Calculated properties

CoNi2Cu2 [R3m], biaxially strained by -1.5% in the (0001) plane | PBEsol | net magnetic moment μ 0.43 μ_B/atom